Simulation summary

1. M-phase (P21/c) HfO2 (-111) film with 6 layers of metal ions and vacuum on both sides, bare, doped with 2 N for O and 1 O vacancy per 44 Å² cell, dopants in the middle layers: one-shot HSE06 on r2SCAN+rVV10 orbitals and geometries (remark: not checked against measurements) energy of solution of nitrogen from NH3, releasing H2O 3.050 eV per N